{"formula": "GaN (P63mc) with S on 2.08% of the N sites (9.2×10²⁰ cm⁻³)", "case": "periodic array of neutral dopants, at the undoped r2SCAN lattice, no spin-orbit coupling", "xc": "HSE06 on r²SCAN geometries", "remark": "this method missed its lab check", "rise of the absorption edge (undoped host with as many electrons in rigid bands) [eV]": 1.324, "optical effective mass (undoped host with as many electrons in rigid bands) [m_e]": 0.406, "unscreened plasma energy (undoped host with as many electrons in rigid bands) [eV]": 1.76}
{"formula": "dissociative attachment of a free electron to WOI (gas phase, products WI⁻ and O)", "xc": "B2GP-PLYP-D3(BJ)//ωB97X-D3(BJ)", "remark": "not checked against measurements; a ground state's spin is unsure", "thermochemical threshold energy at 0 K [eV]": 6.07}
{"formula": "LaNi4Si", "sg": "Cmmm", "case": "r2SCAN structure, axes c < a < b", "xc": "PBEsol + Boltzmann transport with a constant relaxation time", "remark": "the same calculation in r2SCAN missed its lab check on Hall coefficients for a constant mean free path", "ordinary weak-field Hall coefficient at 295 K (negative if electron-like) (field along a) [×10⁻¹⁰ m³/C]": -0.216, "ordinary weak-field Hall coefficient at 295 K (negative if electron-like) (field along b) [×10⁻¹⁰ m³/C]": 0.894, "ordinary weak-field Hall coefficient at 295 K (negative if electron-like) (field along c) [×10⁻¹⁰ m³/C]": -2.89, "ordinary weak-field Hall coefficient at 295 K (negative if electron-like) (averaged over directions) [×10⁻¹⁰ m³/C]": -0.739}
{"formula": "gaseous SeI3⁺", "case": "singlet, cation of: selenium triiodide", "xc": "ωB97X-D3(BJ)", "harmonic wavenumber (mode 1 of 6 in ascending order) [cm-1]": 71, "harmonic wavenumber (mode 2 of 6 in ascending order) [cm-1]": 71, "harmonic wavenumber (mode 3 of 6 in ascending order) [cm-1]": 98, "harmonic wavenumber (mode 4 of 6 in ascending order) [cm-1]": 249, "harmonic wavenumber (mode 5 of 6 in ascending order) [cm-1]": 280, "harmonic wavenumber (mode 6 of 6 in ascending order) [cm-1]": 280}